Calculated properties

## C7H4O3S (#14)
HSE06 results
calculated energy gap: 4.24 eV

## LiBa3TcO6 (#15)
r²SCAN results
calculated energy gap: 0.16 eV

## Pb2LaSbO6 (R-3)
r²SCAN results
calculated energy gap: 3.34 eV

## Eu2UO5 (#15)
HSE06 results
calculated energy gap: 0.17 eV

## Mg4Rh3Pt (#139)
r²SCAN results
calculated energy gap: 0.00 eV

## HgBrCl (P21/m)
HSE06 results
calculated energy gap: 3.36 eV

## Er3Cu3Sb4 (#220)
HSE06 results
remark: 4f levels left out
calculated energy gap: 0.66 eV

## silver tetrachloropalladate (#64)
HSE06 results
calculated energy gap: 2.33 eV

## Bi3O2(AsO4)2 (P-1)
HSE06 results
calculated energy gap: 2.20 eV

## BiGeSbO6 (P-31c)
HSE06 results
calculated energy gap: 3.73 eV

## CsCuScF6 (#74)
HSE06 results
calculated energy gap: 4.59 eV

## Ba3Ta2Se8 (#3)
HSE06 results
calculated energy gap: 0.97 eV